First-principles data

Formula, Space group, Case, Functional, Remark, Result
ZnO(000-1) covered by Lu5Si3, -, -, r2SCAN, -, specific interface energy γi -5.41 J m-2
Hf2MnRu, P4/mmm, -, r2SCAN with spin–orbit coupling, -, Hf orbital moment for magnetization along the c axis -0.034 μ_B; Mn orbital moment for magnetization along the c axis -0.027 μ_B; Ru orbital moment for magnetization along the c axis 0.005 μ_B; μ_orb of Hf (spins ∥ a) -0.046 μ_B; μ_orb of Ru (spins ∥ a) 0.015 μ_B
AuNTaV2, P4/mmm, gold-197 Mössbauer spectra, r2SCAN, -, Au Mössbauer ΔEQ 1.07 mm/s; zz component of the Au electric-field-gradient tensor in its principal axis system 9.84 ×10²¹ V/m²; electric field gradient asymmetry η at the gold nucleus 0.41
Pt3V, Pm-3m, "neutral missing Pt atom, Pt-rich regime", r2SCAN, "ends as V on Pt's site, 4.8 Å from a vacancy of V", defect formation energy 1.60 eV
AuSbSr, P63/mmc, -, r2SCAN+rVV10, -, zz component of the Au electric-field-gradient tensor in its principal axis system 39.8 ×10²¹ V/m²; electric field gradient asymmetry η at the gold nucleus 0.00
La2O5Ti, Pnma, electron transport, HSE06 with spin–orbit coupling, -, absolute Seebeck coefficient S(T = 300 K) at doping level N = 1e+21 cm⁻³ -83 μV K⁻¹
LaO4Sb, P21/c, "W-on-Sb substitution, under the most favorable growth conditions for the defect", r2SCAN with HSE06 band edges, further charges may be stable, formation energy E_f of the defect with charge +1 for a Fermi level at the top of the valence band -2.77 eV; formation energy E_f of the defect with charge 0 for a Fermi level at the top of the valence band 1.24 eV; formation energy E_f of the defect with charge -1 for a Fermi level at the top of the valence band 5.15 eV
BaAuScSe3, P21/m, -, r2SCAN+rVV10, -, Au quadrupolar coupling magnitude 168 MHz; highest NQR transition frequency for Au 84.3 MHz
Cl6CsHgSb, P312, -, r2SCAN+rVV10, -, Hg quadrupolar coupling magnitude 1.51 MHz; highest NQR transition frequency for Hg 0.753 MHz
AgIrSc4, F-43m, iridium-193 Mössbauer spectra, r2SCAN, -, Ir Mössbauer ΔEQ 3.67 mm/s; zz component of the Ir electric-field-gradient tensor in its principal axis system 23.8 ×10²¹ V/m²; electric field gradient asymmetry η at the iridium nucleus 0.00
19H-SiC, P3m1, electrons, HSE06 with spin–orbit coupling, -, absolute Seebeck coefficient S(T = 900 K) at doping level N = 1e+18 cm⁻³ -612 μV K⁻¹; absolute Seebeck coefficient S(T = 900 K) at doping level N = 1e+19 cm⁻³ -415 μV K⁻¹; absolute Seebeck coefficient S(T = 900 K) at doping level N = 1e+20 cm⁻³ -224 μV K⁻¹; absolute Seebeck coefficient S(T = 900 K) at doping level N = 1e+21 cm⁻³ -82 μV K⁻¹
IrRhRuW, Pmmm, -, r2SCAN, -, electric field gradient asymmetry η at the tungsten nucleus 0.99
Ca2IrZn3, P63/mmc, 193Ir Mössbauer spectrum, r2SCAN, -, Ir Mössbauer ΔEQ -2.60 mm/s; zz component of the Ir electric-field-gradient tensor in its principal axis system -16.9 ×10²¹ V/m²; electric field gradient asymmetry η at the iridium nucleus 0.00
AlAsGaSb, R3m, -, r2SCAN+rVV10, -, "u_rms,∥c(As, 298 K) 0.096 Å; u_rms,⊥c(As, 298 K) 0.095 Å"
Ag2AuBa8N, P2/m, -, r2SCAN, -, zz component of the Ag electric-field-gradient tensor in its principal axis system 0.89 ×10²¹ V/m²; electric field gradient asymmetry η at the silver nucleus 0.67; zz component of the Au electric-field-gradient tensor in its principal axis system 8.51 ×10²¹ V/m²; electric field gradient asymmetry η at the gold nucleus 0.50; Au quadrupolar coupling magnitude 113 MHz; highest NQR transition frequency for Au 58.6 MHz
Pt2MnGe, Cmcm, -, r2SCAN, -, zz component of the Pt electric-field-gradient tensor in its principal axis system 13.3 ×10²¹ V/m²; electric field gradient asymmetry η at the platinum nucleus 0.50